Crystal, Space group, Case, Functional, Remark, log10 of the equilibrium association constant K = [XY]/([X][Y]) in dilute solution at 100 °C (pair and free-solute concentrations per host atom), log10 of the equilibrium association constant K = [XY]/([X][Y]) in dilute solution at 400 °C (pair and free-solute concentrations per host atom)
Cu (copper), "Fm-3m, No. 225", "Ru-B pair (Ru on Cu's site and interstitial B), periodic simulation cell of 108 sites", PBEsol on rescaled r²SCAN geometries, "not checked against measurements; the lone B has another site of nearly the same energy; only an order of magnitude, with no vibrational entropy", 11.9, 6.9